Calculated properties

Q: What does PET-OMat-S (machine-learned potential) give for neutral V_Cu (next to 8 Cu and 2 Zn) in YCu11Zn in P-1 (26-atom cell, chemical potentials of the pure elements)?
A: The E_f is 0.90 eV.

Q: What does DFT-HSE06 give for a (100)-oriented InBi3Te4 surface in I4/mmm (6.4-Å-thick slab)?
A: The E_vac − EF is 3.74 eV.

Q: What does BEEF-vdW give for Ni3Cu in R-3m?
A: The DOS within ~0.2 eV of EF is 1.327 states/eV per atom, the avg. Fermi velocity vF is 2.492 10⁵ m/s, the spin polarisation near the Fermi level is -72.81 % and the maximum local spin moment is 0.613 μB.

Task: estimate the DFT-r2SCAN result for Fe_Ge in Ga2GeO5 in Pnnm (site fraction 1/4).
Answer: energy of substitution 2.39 eV

Task: estimate the DFT-r2SCAN result for Rh substituting for Ge in kesterite Cu2ZnGeS4 in I-4 (1 in 4).
Answer: energy of substitution 1.11 eV

Q: What does r²SCAN+SOC give for the (110) surface of Ti4AgZn in P4/mmm (4.2 Å film)?
A: The DOS within ~0.2 eV of EF is 1.361 states/eV per atom.

Q: What does optB88-vdW give for neutral V_Te (site 1 of 2) in Y8ZnTe4Se3 in R-3m (32-atom cell, chemical potentials of the pure elements) (remark: doubtful: it includes the strain energy of another functional's geometry)?
A: The E_f is 4.15 eV.

Q: What does vdW-DF2 give for neutral V_La in a sheet of LaH2Cl (72-atom simulation cell)?
A: The total spin magnetic moment of the cell is 1 μB and the maximum local spin moment is 0.090 μB.